Sc3BN (Cmcm); r²SCAN; V/N: 14.7 A^3/atom